- Sc2GaAl5N8 in Cm, neutral Al vacancy (site 3 of 4), 32-atom cell: revPBE0 calculated occupied-unoccupied gap 2.213 eV, total spin moment m_s of the cell 1 μ_B, largest atomic spin magnetic moment 0.513 μ_B
- calcium copper oxide (CaCu2O3) in Pmmn: PBEsol+DMFT largest long-lived d-shell local moment in the paramagnetic state 0.821 μ_B, highest instantaneous on-site magnetic moment of the d electrons 0.930 μ_B
- CoNi2Ga6 in P-3m1, (10-10) surface, 13.8 Å film: DFT-r2SCAN mean NN distance 2.387 Å, distance between the top and bottom atomic planes of the slab 12.55 Å, shortest interatomic contact 2.322 Å
- hafnium cobalt germanide (HfCoGe) in P4/nmm, neutral Co vacancy, 24-atom cell, from the pure elements: DFT-HSE06 (remark: doubtful: it includes the strain energy of another functional's geometry) defect formation enthalpy ΔH_f 1.0 eV
- potassium iron oxide (K3FeO2) in P4_12_12, S-for-O substitution, 1 in 8: BLYP+U total spin moment m_s of the cell 12 μ_B, largest atomic spin magnetic moment 2.947 μ_B
- Au4Cu4Sn in I4/m: DFT-PBEsol electronic DOS in a window of about ±0.2 eV centered on the Fermi energy 0.301 states/eV per atom
- ordered MgTe0.75S0.25 in Amm2: DFT-r2SCAN m_e* 0.28 m0
- intermetallic Ca2Au3Bi in P6/mmm: DFT-HSE06 bulk modulus B 39 GPa
- barium phosphide (BaP3) in P2_1/c, K-for-Ba substitution, 1 in 8: DFT-HSE06 calculated max. energy gap near E_F 1.751 eV, calculated occupied-unoccupied gap 0.000 eV
- Ga3NPSb in P3m1, (11-20) facet, 3.7 Å film: DFT-PBEsol E_vac − E_VBM 5.4 eV
- MoSi2-type Au2Al in I4/mmm: HSE12 electronic DOS in a window of about ±0.4 eV centered on the Fermi energy 0.197 states/eV per atom
- SbSe11Cl6 in P1, middle pair: rVV10 energy of the pair relative to the two isolated defects -0.011 eV
- ordered In0.8Ga0.2Te in Immm: DFT-r2SCAN calculated E_gap 0.0 eV
- hafnium zirconium palladium arsenide (Hf2ZrPd4As4) in I-42m: MACE-MPA-0+D3(BJ) (machine-learned potential) Γ-point frequency of the computational cell's topmost phonon branch 249.6 cm⁻¹
- intermetallic Ti6Ir7Al16 in Fm-3m, neutral Ir vacancy (site 1 of 2), 29-atom cell, from the pure elements: DFT-PBEsol defect formation enthalpy ΔH_f 2.8 eV
- gold indium telluride (AuInTe2) in I-42m, (001) facet, 13.8 Å film: DFT-r2SCAN CBM depth below vacuum 4.2 eV